Within r2SCAN, the random-alloy phase of YGe1−xGax (x = 0.267) (Cmcm) is found to have an E_f of -0.94 eV/atom.